First-principles data

Crystal & Symmetry & System & Method & Remark & Result \\
\hline
cadmium(II) telluride & F-43m & (111) face, 18.9 Å slab with stepped termination, surface cell a = 9.27 Å, b = 9.27 Å, γ = 60°, one of its two surfaces, Cd site at depth 2.11 Å from the outermost atom & r²SCAN & may depend on the slab's thickness & Bader charge 0.58 e; minimum Cd-Te distance 2.787 Å \\
TiC & Fm-3m & (111) surface, 17.5 Å slab, with a stepped cut in a cell of 6.12 × 6.12 Å at 60°, for the C atom 0.03 Å below the outermost atom & r²SCAN & r2SCAN probably overstates the clean faces' magnetism & Bader charge -0.91 e; nearest-neighbour C-C distance 1.347 Å; atomic magnetic moment 0.02 Bohr magnetons \\
ruthenium monoaluminide & Pm-3m & (100) face, 17.9 Å slab, cut between atomic planes 1.49 Å apart, with Ru outermost on one side and Al on the other, reconstructed in a cell of 4.22 × 4.22 Å, on the side cut with Al outermost, for the Ru atom 1.22 Å below the outermost atom & r²SCAN & r2SCAN probably overstates the clean faces' magnetism & Bader charge -2.63 e; minimum Ru-Al distance 2.437 Å; atomic magnetic moment 0.00 Bohr magnetons \\
ZnS & F-43m & (111) surface, 18.7 Å slab, with a stepped cut in a cell of 7.63 × 7.63 Å at 60°, on one of the slab's two faces, for the Zn atom 1.71 Å below the outermost atom & r²SCAN & may depend on the slab's thickness & Bader charge 0.92 e; minimum Zn-S distance 2.265 Å \\
columbium carbide & Fm-3m & (110) face, C atom 1.47 Å beneath the outermost atom of a slab with a stepped cut, thickness 15.8 Å, in-plane cell 4.48 Å × 6.34 Å & r²SCAN & may depend on the slab's thickness; r2SCAN probably overstates the clean faces' magnetism & Bader charge -1.67 e; minimum C-Nb distance 2.018 Å \\
carbon & Fd-3m & (111) face, slab thickness 18.5 Å, interlayer spacing at the cut 1.54 Å, reconstruction cell 2.52 Å × 4.36 Å, C at a depth of 0.71 Å from the outermost atom & r²SCAN & - & Bader charge 0.02 e; nearest-neighbour C-C distance 1.552 Å; atomic magnetic moment 0.01 Bohr magnetons \\
titanium(III) nitride & Fm-3m & (110) face, 16.5 Å thick slab, stepped cut, 4.23 × 5.98 Å surface cell, topmost N atom & r²SCAN & r2SCAN probably overstates the clean faces' magnetism & Bader charge -1.71 e; minimum N-Ti distance 2.062 Å \\
SiO2 & P3121 & (0001) surface, α-quartz structure, 16.2 Å slab, cut between atomic planes 0.54 Å apart, with O outermost on both sides, reconstructed in a cell of 4.91 × 8.51 Å, for the outermost O atom & r²SCAN & may depend on the slab's thickness; the slab may have begun to change phase, so it may depend on the thickness & Bader charge -1.62 e; minimum O-Si distance 1.61 Å \\
Si & Fd-3m & (110) surface, 19.2 Å slab, with a stepped cut in a cell of 7.69 × 10.88 Å, on one of the slab's two faces, for the Si atom 1.29 Å below the outermost atom & r²SCAN & - & Bader charge 0.03 e; nearest-neighbour Si-Si distance 2.443 Å \\
AlIr & Pm-3m & (100) face, 17.9 Å thick slab, stepped cut, 4.23 × 4.23 Å surface cell, topmost Al atom & r²SCAN & - & Bader charge 1.65 e; minimum Al-Ir distance 2.477 Å \\
nickel monosilicide & Pnma & (001) face, MnP-type structure, axes b < a < c, 16.7 Å slab, cut between atomic planes 0.93 Å apart, with Si outermost on both sides, reconstructed in a cell of 5.11 × 6.69 Å, for the Ni atom 0.64 Å below the outermost atom & r²SCAN & - & Bader charge -0.62 e; minimum Ni-Si distance 2.213 Å \\
hafnium disilicide & Cmcm & (010) face, C49 structure, axes c < a < b, 21.9 Å slab, with a stepped cut in a cell of 3.64 × 7.31 Å, on one of the slab's two faces, for the Hf atom 2.25 Å below the outermost atom & r²SCAN & - & Bader charge 1.43 e; minimum Hf-Si distance 2.671 Å \\
moly disilicide & I4/mmm & (100) face, C11b-type, stepped slab of thickness 16.0 Å, in-plane cell 3.20 Å × 15.63 Å, Mo site at a depth of 1.52 Å from the outermost atom & r²SCAN & - & Bader charge 0.18 e; minimum Mo-Si distance 2.549 Å \\
common salt & Fm-3m & (111) face, 16.2 Å slab with stepped termination, surface cell a = 7.92 Å, b = 7.92 Å, γ = 60°, one of its two surfaces, Na site at depth 1.66 Å from the outermost atom & r²SCAN & may depend on the slab's thickness & Bader charge 0.88 e; minimum Na-Cl distance 2.642 Å \\
AlN & P63mc & (01-12) surface, wurtzite structure, 18.3 Å slab, with a stepped cut in a cell of 6.21 × 7.96 Å at 67°, on one of the slab's two faces, for the Al atom 1.64 Å below the outermost atom & r²SCAN & may depend on the slab's thickness & Bader charge 2.40 e; minimum Al-N distance 1.764 Å \\
iron monoaluminide & Pm-3m & (100) face, 17.0 Å slab, cut between atomic planes 1.42 Å apart, with Fe outermost on one side and Al on the other, reconstructed in a cell of 2.84 × 5.68 Å, on the side cut with Fe outermost, for the outermost Al atom & r²SCAN & a lower, probably false magnetic state was set aside & Bader charge 0.76 e; minimum Al-Fe distance 2.496 Å \\
PtAl2 & Fm-3m & (100) surface, fluorite-type structure, 17.7 Å slab, with a stepped cut in a cell of 4.17 × 8.34 Å, on one of the slab's two faces, for the outermost Al atom & r²SCAN & - & Bader atomic charge (minimum of 2 unique values) 1.10 e; q_Bader (higher of 2 distinct values) 1.29 e; d_min(Al–Pt), lower of 2 distinct values 2.526 Å; d_min(Al–Pt), higher of 2 distinct values 2.757 Å \\
tantalum(III) nitride & P-6m2 & (11-20) face, WC-type structure, 16.1 Å slab, with a stepped cut in a cell of 2.88 × 10.17 Å, on one of the slab's two faces, for the N atom 0.14 Å below the outermost atom & r²SCAN & r2SCAN probably overstates the clean faces' magnetism & Bader charge -1.62 e; d_min(N–Ta), lower of 2 distinct values 2.069 Å; d_min(N–Ta), higher of 2 distinct values 2.07 Å \\
lead monotelluride & Fm-3m & (110) face, 16.2 Å thick slab, stepped cut, 6.54 × 9.24 Å surface cell, topmost Te atom & r²SCAN & - & Bader charge -0.74 e; minimum Te-Pb distance 3.07 Å \\
MoP & P-6m2 & (0001) surface, WC-type structure, 15.9 Å slab, with a stepped cut in a cell of 3.24 × 5.60 Å, for the Mo atom 1.54 Å below the outermost atom & r²SCAN & - & Bader charge 0.67 e; minimum Mo-P distance 2.371 Å \\
cobalt disilicide & Fm-3m & (100) face, fluorite-type structure, 15.9 Å slab, with a stepped cut in a cell of 5.31 × 5.31 Å, for the Si atom 1.23 Å below the outermost atom & r²SCAN & r2SCAN probably overstates the clean faces' magnetism & Bader charge 0.36 e; minimum Si-Co distance 2.278 Å; atomic magnetic moment 0.00 Bohr magnetons \\
nickel monoaluminide & Pm-3m & (100) face, 17.2 Å thick slab, stepped cut, 2.86 × 5.72 Å surface cell, topmost Al atom & r²SCAN & r2SCAN probably overstates the clean faces' magnetism & Bader charge 1.14 e; minimum Al-Ni distance 2.411 Å \\
tungsten monocarbide & P-6m2 & (0001) face, WC-type structure, 17.0 Å slab, with a stepped cut in a cell of 5.82 × 5.82 Å at 60°, on one of the slab's two faces, for the W atom 1.41 Å below the outermost atom & r²SCAN & - & Bader charge 1.14 e; minimum W-C distance 2.142 Å \\
hafnium(IV) oxide & P2_1/c & (001) face, baddeleyite structure, axes a < b < c, β = 100°, 15.6 Å slab, cut between atomic planes 0.21 Å apart, with O outermost on both sides, reconstructed in a cell of 5.11 × 10.36 Å, on one of the slab's two faces, for the O atom 0.35 Å below the outermost atom & r²SCAN & - & Bader charge -1.26 e; minimum O-Hf distance 1.943 Å \\